Calculated properties

Hf<sub>5</sub>AlPb<sub>2</sub> (I4/mcm, No. 140) | r2SCAN | volume 21.5 Å³/atom
Pt<sub>5</sub>PdTe<sub>9</sub>S<sub>3</sub> (Cm, No. 8) | BEEF-vdW | density of states within about 0.4 eV of the Fermi level 0.338 states/eV per atom
C15 LuRh2 (Fd-3m), Ni substituting for Rh, 1 in 16 | r2SCAN | substitution energy 0.38 eV
ordered Sn<sub>0.25</sub>Ge<sub>0.5625</sub>Si<sub>0.1875</sub> (P1, No. 1), neutral Si self-interstitial (Si<sub>i</sub>), 32 atoms/cell | LDA | computed gap between filled and empty levels 0.000 eV
As<sub>2</sub>Se<sub>5</sub> (Fdd2, No. 43) | PBEsol | computed widest gap near the Fermi level 1.783 eV | computed gap between filled and empty levels 1.783 eV
ZnSiAs2 (Ama2) | r2SCAN | density 4.669 g/cm³ | mean distance to the nearest neighbour 2.360 Å | lattice constant a 7.924 Å | lattice constant b 7.911 Å | lattice constant c 11.04 Å | mean distance from Si to its 4 nearest neighbours 2.402 Å [measured: ZnSiAs2 (chalcopyrite, I-42d): density 4.7 g/cm³]
CaPtSi (Pnma), (010) surface, 6.5 Å film | HSE06 | density of states within about 0.2 eV of the Fermi level 0.352 states/eV per atom
ordered Sr<sub>0.5</sub>Ca<sub>0.5</sub>CuP (11-20) surface (P-3m1, No. 164), film 4.0 angstroms in thickness | PBEsol | computed band gap 0.88 eV